Calculated properties

- defect chalcopyrite mercury gallium telluride: DFT-HSE06 calculated minimum direct band gap 1.53 eV
- KCoO2 in P4/nmm: r2SCAN+U calculated minimum direct band gap 1.89 eV
- TlLaSe2 in R-3m: DFT-HSE06 calculated minimum direct band gap 2.58 eV, mass per unit volume 6.35 g/cm3
- CsKH2 in P4/nmm: r2SCAN+rVV10 calculated minimum direct band gap 3.31 eV